DFT results

At the r2SCAN meta-GGA level, Rh3 Zn8 [C2/m] shows an interband contribution to ε2 at 0.5 eV of 68, an interband contribution to ε2 at 0.75 eV of 44, an interband contribution to ε2 at 1 eV of 28, an interband contribution to ε2 at 1.25 eV of 23, an interband contribution to ε2 at 1.5 eV of 18 and an interband contribution to ε2 at 2 eV of 14.
According to r2SCAN meta-GGA, Ag1 Au1 Ti4 [P4/mmm] has a C11 of 217 GPa, a C12 of 56.3 GPa, a C13 of 122 GPa, a C33 of 163 GPa, a C44 of 91.4 GPa and a C66 of 39.5 GPa.
According to r²SCAN+rVV10, Ag1 Bi1 Cl6 Na1 [C2/c] has a principal EFG component Vzz at the Bi site of -6.69 ×10²¹ V/m², a quadrupole asymmetry parameter for bismuth of 0.91, a magnitude of the Bi quadrupole coupling constant of 68.2 MHz and a highest nuclear quadrupole resonance frequency of bismuth of 10.6 MHz.
At the r2SCAN meta-GGA level, In1 Mg2 Pt3 [P3̄m1] shows an avg. Bader charge (Mg) of 1.64 e, an avg. Bader charge (Pt) of -1.37 e and an avg. Bader charge (In) of 0.85 e.
According to r2SCAN meta-GGA, Ga1 Rh5 Y5 [Cmcm] has a maximum ρλ over the transport axes of 48.9 ×10⁻¹⁶ Ω m².
At the r²SCAN+SOC level, Ca1 Cl6 Cs1 Y1 [P312] shows a valence-band spin splitting of 15 meV and a spin splitting of the conduction band of 25 meV.
At the r2SCAN meta-GGA level, Ag1 Ga3 Pd4 Sr2 [P4̄m2] shows a C_abs/V of a small sphere in water (400–700 nm) of 31 μm²/μm³ and a C_abs/V of a small sphere in water (700–1350 nm) of 4.5 μm²/μm³.
At the r2SCAN meta-GGA level, Au6Ge2Sb [C2/m] shows a DOS(EF) of 0.35 per eV per atom.
At the r2SCAN meta-GGA level, Rb2SrNp2O7 [I4/mmm] shows a Np–O nearest-neighbor distance of 1.96 Å, a Sr–O nearest-neighbor distance of 2.85 Å and a Rb–O nearest-neighbor distance of 2.86 Å.
At the r2SCAN meta-GGA level, Cr2 Se4 V1 [C2/m] shows an electron density-of-states effective mass of 3.4 m0, an effective DOS Nc (T = 300 K) of 1.6e+20 per cm³, an energy difference from the first conduction band to the next with the same spin of 0.06 eV, a hole effective mass mp* of 1.1 m0, a m*_DOS,h of 1.2 m0 and an effective density of states in the valence band at 300 K of 3.2e+19 per cm³.
According to r2SCAN meta-GGA, C1 Mg1 Pd1 Rh2 [P4/mmm] has a volume per atom of 13 Å³/atom.
At the r2SCAN meta-GGA level, La2 Ni2 Ru1 [C2/c] shows a 5d-projected local density of states at the Fermi level per eV per lanthanum atom of 0.47, a 4f-projected local density of states at the Fermi level per eV per lanthanum atom of 0.068, a 3d-projected local density of states at the Fermi level per eV per nickel atom of 0.79 and a 4d-projected local density of states at the Fermi level per eV per ruthenium atom of 1.26.